Relaxed structures from a DFT study of Sb on As's site at the Ga core of the 90° Shockley partial in GaAs (F-43m)

They can include metastable forms and reference structures, such as a clean host or a free molecule. Learned potentials proposed many of the starting structures, and made any amorphous part.

The defect in the dipole's cell (As287Ga288Sb, charge +2), relaxed in r2SCAN:
576
Lattice="19.6274 -19.6999 0.0151 21.968 19.6999 -0.0305 0 0 16.0337" pbc="T T T"
Ga 17.997 -12.707 0.007
As 10.987 -10.274 0.028
As 17.968 -10.248 0.008
Ga 20.286 -9.431 0.006
As 20.323 -6.974 0.01
As 27.201 -6.99 0.002
Ga 22.641 -6.152 0.006
Ga 29.504 -6.199 0.022
Ga 8.593 -6.147 0.016
Ga 15.706 -6.143 0.005
As 8.508 -3.679 0.046
As 15.846 -3.683 0.01
As 22.764 -3.693 0.006
As 29.559 -3.744 0.014
Ga 3.791 -2.875 0.015
Ga 18.204 -2.866 0.011
Ga 25.083 -2.865 -0.003
As 3.487 -0.412 0.03
As 18.528 -0.421 0.007
As 35.446 2.824 -0.001
As 7.647 2.942 -0.007
As 21.146 2.871 0.003
As 14.382 3.012 0.022
Ga 23.478 3.706 -0.002
Ga 37.755 3.713 -0.019
Ga 9.89 3.831 -0.007
Ga 16.667 3.764 0.018
As 30.602 6.096 0.03
As 16.721 6.196 0.017
As 23.585 6.16 0
Ga 32.941 6.941 0
Ga 12.156 7.01 -0.001
Ga 19.017 6.997 0.005
Ga 25.914 6.97 0.002
As 12.139 9.432 -0.004
As 19.028 9.442 0.006
As 25.947 9.432 -0.003
Ga 14.438 10.218 0.034
Ga 28.273 10.246 0.007
Ga 21.325 10.265 -0.005
As 21.282 12.72 -0.012
As 28.244 12.714 -0.007
Ga 16.69 13.468 -0.009
Ga 23.584 13.54 -0.016
As 23.46 15.998 -0.025
Ga 18.845 16.8 -0.026
Ga 7.93 0.502 0.067
Ga 30.586 3.612 0.084
As 14.406 12.652 0.072
Ga 31.869 -3.016 0.215
Ga 13.904 0.632 0.302
As 32.426 -0.627 0.722
Ga 11.684 0.62 1.403
As 34.72 -0.617 1.734
As 12.258 -3.588 1.88
Ga 24.326 0.424 1.937
As 10.99 2.941 1.94
As 16.983 -16.814 2.001
Ga 19.285 -15.98 2.004
As 19.169 -13.53 2.005
As 26.046 -13.487 1.989
Ga 14.47 -12.746 2.013
Ga 21.471 -12.707 2.004
As 14.467 -10.263 2.011
As 21.438 -10.256 2.006
As 28.307 -10.241 1.996
Ga 30.618 -9.496 2.01
Ga 9.817 -9.406 2.028
Ga 16.801 -9.433 2.015
Ga 23.739 -9.43 2.005
As 30.605 -7.073 2.013
As 16.841 -6.964 2.024
As 23.768 -6.98 2.007
As 9.831 -6.911 2.016
Ga 19.178 -6.151 2.016
Ga 26.073 -6.174 2.003
Ga 12.182 -6.073 1.955
As 5.023 -3.671 2.019
As 19.31 -3.691 2.027
As 26.165 -3.719 2.002
Ga 35.101 -3.035 2.004
Ga 21.647 -2.859 2.009
Ga 28.468 -2.934 2.015
Ga 14.702 -2.811 1.991
As 28.786 -0.478 1.951
As 21.969 -0.411 1.99
Ga 4.649 0.435 2.038
Ga 17.515 0.418 2.044
Ga 39.277 0.434 1.951
As 4.238 2.879 1.988
As 17.731 2.873 2.019
As 24.639 2.87 1.991
Ga 34.155 3.567 2.005
Ga 20.034 3.703 2.013
Ga 27.011 3.665 1.999
Ga 6.479 3.782 1.978
Ga 13.232 3.842 1.994
As 27.089 6.134 2
As 34.103 6.065 1.994
As 20.135 6.156 2.009
As 13.282 6.254 2.017
Ga 29.437 6.935 2.039
Ga 8.701 7.036 1.964
Ga 15.589 6.997 2.021
Ga 22.443 6.987 2.006
As 15.587 9.428 2.032
As 22.475 9.445 2.001
As 29.463 9.423 2.012
Ga 17.877 10.246 2.011
Ga 24.789 10.268 1.999
As 17.833 12.691 2.006
As 24.761 12.73 1.991
Ga 20.117 13.525 1.993
Ga 27.077 13.563 1.998
As 19.998 15.978 1.978
Ga 22.274 16.817 1.973
As 21.971 19.277 1.951
Ga 32.891 -6.297 2.119
Ga 7.345 -2.803 2.068
As 15.224 -0.4 2.079
As 31.709 2.767 2.136
As 32.851 -3.868 2.24
As 7.037 -0.337 2.163
Ga 31.031 0.394 2.454
As 11.788 -0.375 3.686
Ga 11.19 -2.764 3.928
As 38.074 -0.43 3.893
Ga 27.642 0.402 3.906
Ga 35.69 0.413 3.868
Ga 9.858 3.83 3.946
As 20.436 -16.82 4.006
Ga 22.721 -15.984 4.008
As 15.676 -13.541 4.011
As 22.615 -13.537 4.007
Ga 17.997 -12.715 4.008
Ga 24.9 -12.705 4.005
As 10.983 -10.271 4.023
As 17.971 -10.257 4.013
As 24.863 -10.265 4.009
Ga 27.156 -9.466 4.004
Ga 13.305 -9.395 4.008
Ga 20.289 -9.437 4.011
As 20.327 -6.981 4.015
As 27.157 -7.037 4.01
As 13.326 -6.905 3.994
Ga 29.466 -6.329 4.016
Ga 22.641 -6.155 4.012
Ga 15.683 -6.113 4.027
Ga 8.671 -6.017 4.021
As 29.458 -3.917 4.004
As 36.23 -3.767 4.028
As 22.762 -3.7 4.01
As 15.782 -3.645 4.043
As 8.701 -3.502 4.019
Ga 3.772 -2.882 4.004
Ga 25.076 -2.879 4.004
Ga 18.167 -2.849 4.028
As 3.435 -0.424 3.977
As 25.342 -0.426 3.979
Ga 1.117 0.427 3.969
Ga 20.878 0.421 4.031
As 28.149 2.824 4.026
As 14.302 2.876 3.973
As 21.162 2.871 4.012
As 35.418 2.854 3.99
As 7.581 3.009 3.983
Ga 16.597 3.693 4.014
Ga 23.493 3.701 4.001
Ga 37.752 3.701 3.969
As 16.69 6.144 4.021
As 23.599 6.162 4.003
As 9.851 6.253 3.951
Ga 32.941 6.935 4.005
Ga 12.144 7.033 4.015
Ga 18.99 6.965 4.011
Ga 25.929 6.982 4.002
As 19.015 9.415 4.009
As 12.132 9.455 4.016
As 25.97 9.453 3.999
Ga 14.443 10.202 4.043
Ga 21.312 10.249 4.005
Ga 28.3 10.291 4.006
As 21.27 12.705 3.997
As 28.305 12.778 3.993
Ga 16.689 13.484 4.018
Ga 23.569 13.528 3.991
As 23.447 15.984 3.976
Ga 18.842 16.818 3.972
As 18.527 -0.407 4.088
Ga 14.083 0.405 4.072
Ga 30.57 3.605 4.131
As 30.597 6.091 4.07
As 14.423 12.628 4.081
Ga 31.666 -3.043 4.245
Ga 8.078 0.622 4.25
As 31.15 -0.64 4.772
Ga 10.306 0.615 5.322
As 28.848 -0.625 5.765
As 34.778 -0.481 5.919
Ga 39.233 0.422 5.909
As 10.951 2.931 5.91
As 21.953 19.281 5.929
As 16.955 -16.823 6.007
Ga 19.263 -15.99 6.007
As 19.157 -13.537 6.015
As 26.042 -13.489 6.018
Ga 14.507 -12.703 6.016
Ga 21.461 -12.714 6.012
As 21.429 -10.262 6.018
As 14.485 -10.233 6.009
As 28.308 -10.246 6.006
Ga 30.611 -9.473 6.034
Ga 9.817 -9.409 6.024
Ga 16.816 -9.423 6.016
Ga 23.73 -9.44 6.014
As 16.854 -6.963 6.017
As 23.754 -6.993 6.019
As 30.603 -7.048 6.042
As 9.829 -6.915 6.02
Ga 19.188 -6.151 6.019
Ga 26.059 -6.204 6.019
Ga 12.172 -6.06 6.016
As 26.126 -3.759 6.018
As 4.988 -3.706 5.997
As 19.319 -3.695 6.019
As 12.228 -3.568 6.02
Ga 28.424 -3.028 5.99
Ga 21.655 -2.864 6.016
Ga 35.076 -2.944 6.016
Ga 7.293 -2.823 5.971
As 6.731 -0.407 6.018
As 21.979 -0.418 6.032
Ga 4.454 0.425 6.009
Ga 24.301 0.435 6.006
As 4.228 2.885 5.997
As 17.706 2.867 6.022
As 24.621 2.879 6.014
Ga 13.243 3.726 5.978
Ga 20.024 3.69 6.012
Ga 26.978 3.693 6.004
Ga 34.237 3.683 6.032
Ga 6.483 3.778 5.995
As 20.128 6.147 6.014
As 34.158 6.144 6.004
As 13.264 6.17 5.998
As 27.078 6.154 6.013
Ga 8.704 7.023 5.964
Ga 15.563 6.966 6.023
Ga 22.439 6.973 6.007
Ga 29.421 6.963 6.046
As 15.576 9.405 6.043
As 22.469 9.431 6.006
As 29.457 9.44 6.018
Ga 17.871 10.222 6.013
Ga 24.783 10.249 6.002
As 17.836 12.666 6.009
As 24.746 12.71 5.993
Ga 20.113 13.525 5.998
Ga 27.06 13.536 5.987
As 19.991 15.982 5.979
Ga 22.266 16.821 5.971
Ga 32.899 -6.287 6.095
Ga 14.644 -2.787 6.069
Ga 17.341 0.424 6.087
As 31.91 2.82 6.149
As 32.865 -3.855 6.173
As 14.948 -0.338 6.215
Ga 32.551 0.44 6.456
As 10.174 -0.383 7.633
Ga 10.808 -2.775 7.92
As 25.504 -0.424 7.944
Ga 27.897 0.414 7.9
Ga 35.929 0.389 7.876
Ga 9.871 3.81 7.901
As 20.422 -16.821 8.013
Ga 22.705 -15.979 8.001
As 15.678 -13.531 8.023
As 22.617 -13.529 8.016
Ga 17.997 -12.707 8.023
Ga 24.899 -12.675 8.01
As 10.987 -10.272 8.025
As 17.967 -10.247 8.025
As 24.878 -10.235 8.02
Ga 13.312 -9.416 8.018
Ga 20.286 -9.43 8.023
Ga 27.183 -9.44 8.015
As 20.323 -6.973 8.028
As 27.202 -6.993 8.024
As 13.351 -6.936 8.002
Ga 22.64 -6.151 8.025
Ga 29.504 -6.2 8.04
Ga 8.588 -6.143 8.019
Ga 15.703 -6.14 8.025
As 36.224 -3.795 8.002
As 8.495 -3.678 7.97
As 15.839 -3.683 8.021
As 22.764 -3.693 8.025
As 29.561 -3.744 8.032
Ga 3.765 -2.889 7.996
Ga 18.197 -2.867 8.027
Ga 25.083 -2.865 8.016
As 3.384 -0.434 8.015
As 18.516 -0.421 8.047
As 38.226 -0.437 7.954
Ga 1.057 0.42 8.001
Ga 7.892 0.448 7.956
Ga 20.845 0.422 8.018
As 35.445 2.823 8.016
As 7.634 2.908 7.968
As 21.143 2.869 8.022
As 28.186 2.852 7.984
As 14.37 3.002 8.014
Ga 23.475 3.704 8.016
Ga 37.753 3.712 7.998
Ga 16.656 3.755 8.023
As 30.603 6.097 8.044
As 9.845 6.23 7.961
As 16.713 6.188 8.028
As 23.583 6.157 8.017
Ga 32.941 6.941 8.008
Ga 12.147 6.997 7.993
Ga 19.009 6.99 8.019
Ga 25.913 6.967 8.018
As 12.136 9.422 8.007
As 19.022 9.435 8.021
As 25.945 9.428 8.012
Ga 14.434 10.212 8.046
Ga 28.271 10.243 8.022
Ga 21.318 10.257 8.01
As 21.272 12.712 8.003
As 28.24 12.71 7.999
Ga 16.688 13.465 8.007
Ga 23.572 13.529 7.996
As 23.44 15.985 7.976
Ga 18.844 16.798 7.99
Ga 30.587 3.612 8.1
As 14.404 12.648 8.087
Ga 31.871 -3.017 8.233
Ga 13.915 0.619 8.291
As 32.43 -0.627 8.739
Ga 11.637 0.675 9.249
As 34.723 -0.619 9.752
As 12.257 -3.542 9.877
Ga 7.25 -2.856 9.944
As 11 2.97 9.876
Ga 6.484 3.763 9.937
As 16.979 -16.816 10.021
Ga 19.279 -15.98 10.021
As 19.166 -13.53 10.024
As 26.046 -13.503 10.003
Ga 14.469 -12.747 10.029
Ga 21.467 -12.706 10.019
As 14.466 -10.263 10.026
As 21.437 -10.255 10.024
As 28.31 -10.266 10.016
Ga 30.617 -9.505 10.022
Ga 9.823 -9.426 10.028
Ga 16.799 -9.433 10.032
Ga 23.738 -9.43 10.024
As 30.604 -7.08 10.029
As 16.84 -6.964 10.041
As 23.768 -6.981 10.026
As 9.837 -6.941 10.006
Ga 19.178 -6.152 10.034
Ga 26.073 -6.175 10.023
Ga 12.175 -6.046 9.975
As 4.957 -3.708 10.008
As 19.307 -3.692 10.043
As 26.166 -3.72 10.02
Ga 35.102 -3.038 10.023
Ga 21.645 -2.86 10.026
Ga 28.469 -2.934 10.032
Ga 14.695 -2.817 10.003
As 28.789 -0.478 9.967
As 6.861 -0.405 9.981
As 21.968 -0.412 10.012
Ga 4.495 0.446 9.996
Ga 24.326 0.423 9.955
Ga 39.265 0.431 9.98
As 4.225 2.894 9.995
As 17.716 2.873 10.033
As 24.637 2.868 10.009
Ga 34.154 3.568 10.021
Ga 20.025 3.699 10.029
Ga 27.01 3.663 10.015
Ga 13.245 3.855 9.985
As 27.088 6.131 10.016
As 34.102 6.067 10.007
As 20.128 6.152 10.024
As 13.28 6.262 10.021
Ga 8.709 7.004 9.971
Ga 15.589 6.999 10.032
Ga 22.437 6.98 10.021
As 15.585 9.429 10.046
As 22.466 9.436 10.017
As 29.462 9.417 10.026
Ga 17.876 10.245 10.027
Ga 24.78 10.253 10.014
As 17.831 12.69 10.023
As 24.746 12.713 10.005
Ga 20.115 13.522 10.01
Ga 27.063 13.529 10.004
As 19.998 15.976 9.995
Ga 22.275 16.814 9.987
As 21.955 19.273 9.987
Ga 32.889 -6.302 10.134
As 15.163 -0.396 10.119
Ga 17.475 0.422 10.079
Ga 29.436 6.93 10.054
As 31.709 2.768 10.153
As 32.851 -3.872 10.258
Ga 31.033 0.394 10.47
As 11.59 -0.284 11.697
As 38.071 -0.431 11.922
Ga 27.644 0.402 11.921
Ga 35.687 0.413 11.89
Ga 9.931 3.761 11.912
As 20.437 -16.82 12.024
Ga 22.717 -15.975 12.021
As 15.674 -13.543 12.028
As 22.613 -13.532 12.025
Ga 17.995 -12.715 12.027
Ga 24.902 -12.713 12.018
As 10.982 -10.275 12.039
As 17.97 -10.258 12.03
As 24.866 -10.272 12.025
Ga 27.161 -9.476 12.019
Ga 13.302 -9.397 12.021
Ga 20.287 -9.438 12.028
As 20.327 -6.982 12.031
As 27.158 -7.046 12.027
As 13.326 -6.903 12.002
Ga 29.466 -6.333 12.032
Ga 8.668 -6.167 12.034
Ga 22.64 -6.154 12.028
Ga 15.684 -6.112 12.044
As 29.458 -3.92 12.02
As 36.232 -3.77 12.046
As 22.761 -3.7 12.026
Sb 8.703 -3.514 12.023
Ga 3.774 -2.886 12.024
Ga 18.165 -2.851 12.044
Ga 25.075 -2.878 12.02
Ga 11.274 -2.716 11.959
As 3.439 -0.425 12.013
As 25.345 -0.426 11.994
Ga 1.111 0.426 12.003
Ga 20.868 0.42 12.047
Ga 7.506 0.636 12.026
As 28.149 2.824 12.042
As 14.287 2.907 11.989
As 21.154 2.869 12.028
As 35.416 2.855 12.008
As 7.606 3.022 11.992
Ga 16.601 3.7 12.032
Ga 23.487 3.696 12.017
Ga 37.751 3.7 11.988
As 9.851 6.199 11.973
As 16.688 6.151 12.037
As 23.592 6.155 12.02
Ga 32.941 6.932 12.021
Ga 12.141 7.019 12.024
Ga 18.992 6.967 12.028
Ga 25.922 6.969 12.018
As 12.126 9.443 12.031
As 19.014 9.417 12.026
As 25.957 9.436 12.015
Ga 21.312 10.249 12.022
Ga 28.284 10.26 12.023
As 21.27 12.705 12.014
As 28.281 12.738 12.008
Ga 16.687 13.48 12.035
Ga 23.571 13.525 12.008
As 23.448 15.983 11.995
Ga 18.845 16.817 11.992
As 15.781 -3.643 12.058
As 18.512 -0.407 12.107
Ga 14 0.454 12.087
Ga 30.57 3.605 12.148
As 30.596 6.09 12.087
Ga 14.44 10.195 12.059
As 14.419 12.622 12.098
Ga 31.666 -3.045 12.261
As 31.15 -0.642 12.788
As 28.848 -0.625 13.781
Ga 10.91 0.658 13.793
As 34.773 -0.482 13.938
Ga 39.241 0.423 13.935
As 16.959 -16.823 14.025
Ga 19.268 -15.99 14.027
As 19.158 -13.537 14.033
As 26.051 -13.495 14.032
Ga 14.506 -12.704 14.032
Ga 21.461 -12.715 14.033
As 21.429 -10.263 14.035
As 28.314 -10.26 14.02
As 14.484 -10.236 14.022
Ga 16.814 -9.425 14.032
Ga 23.73 -9.441 14.028
As 16.855 -6.965 14.032
As 23.754 -6.994 14.033
Ga 19.189 -6.152 14.035
Ga 26.059 -6.204 14.031
Ga 12.178 -6.076 14.026
As 26.126 -3.759 14.032
As 4.969 -3.706 14.039
As 19.319 -3.697 14.033
As 12.265 -3.575 14.041
Ga 28.423 -3.029 14.005
Ga 21.655 -2.865 14.032
Ga 35.075 -2.945 14.032
As 21.984 -0.419 14.04
Ga 4.498 0.448 14.023
Ga 24.304 0.435 14.018
As 4.236 2.897 14.011
As 17.7 2.871 14.042
As 24.621 2.878 14.029
As 10.987 3.039 13.987
Ga 20.023 3.691 14.029
Ga 26.977 3.691 14.02
Ga 6.493 3.773 14.047
Ga 13.313 3.787 14.022
As 20.127 6.149 14.032
As 34.155 6.146 14.025
As 13.277 6.213 14.024
As 27.076 6.151 14.031
Ga 8.716 7.005 13.988
Ga 15.583 6.985 14.045
Ga 22.44 6.974 14.024
As 22.47 9.433 14.024
As 29.456 9.434 14.037
Ga 17.879 10.23 14.031
Ga 24.785 10.25 14.02
As 17.841 12.672 14.027
As 24.751 12.713 14.011
Ga 20.118 13.53 14.016
Ga 27.069 13.528 14.012
As 20.002 15.987 14
Ga 22.281 16.824 13.998
As 21.969 19.283 13.968
Ga 30.613 -9.478 14.052
Ga 9.824 -9.434 14.056
As 30.603 -7.051 14.059
As 9.836 -6.949 14.058
Ga 32.899 -6.289 14.112
Ga 7.261 -2.842 14.109
Ga 14.664 -2.781 14.094
As 6.854 -0.389 14.093
Ga 17.317 0.43 14.099
Ga 34.234 3.685 14.051
Ga 29.42 6.958 14.065
As 15.583 9.419 14.061
As 32.864 -3.857 14.19
As 14.902 -0.32 14.222
As 31.908 2.821 14.167
Ga 32.548 0.44 14.474
As 10.2 -0.44 15.82
Ga 27.897 0.414 15.916
Ga 35.926 0.39 15.892
As 20.435 -16.821 16.029
Ga 22.719 -15.983 16.038
As 15.678 -13.53 16.04
As 22.623 -13.532 16.034
Ga 24.902 -12.675 16.031
As 24.88 -10.235 16.031
Ga 13.315 -9.425 16.033
Ga 27.183 -9.435 16.024
As 13.357 -6.949 16.013
As 36.225 -3.792 16.019
Ga 10.847 -2.856 15.959
As 25.504 -0.424 15.959
As 38.222 -0.437 15.97
Ga 1.122 0.425 16.019
Ga 20.854 0.424 16.022
As 28.185 2.851 16.001
As 9.854 6.246 15.999
